DFT results

| formula | symmetry | functional | remark | ΔE_mix vs. I4/mcm NaPtPS4 and I4/mcm NaPtPO4 [meV/atom] |
|---|---|---|---|---|
| NaPtPS2O2 | Ima2 | HSE06 | doubtful: it includes the strain energy of another functional's geometry | 17.48 |